Calculations on tetragonal CsZnTlF4 (space group I4mm) (under uniaxial strain of +1% in the [001] direction) with HISS+SOC yield a calculated minimum direct band gap of 5.780 eV.

Calculations on GaB2P3 (space group P3m1) (at 4 GPa) with GW (G₀W₀@r2SCAN) yield a calculated minimum direct band gap of 2.177 eV.

Calculations on Ga2Al3P5 (space group I-4m2) with HSE06 yield a calculated minimum direct band gap of 2.389 eV.

Calculations on GeSiO4 (space group Cmmm) (at 3 GPa) with WC yield a calculated minimum direct band gap of 3.294 eV.

Calculations on orthorhombic Cs2Ag2TiS4 (space group C222) with HSE06 yield a calculated minimum direct band gap of 3.118 eV, a m_h* (harmonic average over directions) of 0.809 m0, a G_Hill of 11.40 GPa, a polycrystalline Young's modulus (Hill) of 29.26 GPa, a VRH Poisson's ratio of 0.283 and a longitudinal acoustic velocity (polycrystalline average) of 2.996 km/s.

With PBEsol, we obtain for Li5AlO4 (space group P2/m) a calculated minimum direct band gap of 5.042 eV.

Calculations on cubic SiN2 (space group Pa-3) (under uniaxial strain of +1.5% in the [110] direction) with GFN1-xTB (tight binding) yield a calculated minimum direct band gap of 6.888 eV.

Calculations on wurtzite beryllium telluride (space group P6_3mc) (under biaxial strain of +1.5% in the (11-20) plane, other dimensions fixed) with DD-RSH-CAM yield a calculated minimum direct band gap of 3.618 eV. Measurements on unstrained BeTe (zinc blende, F-43m) find a smallest direct gap of 4.1 eV (300 K, optical reflection).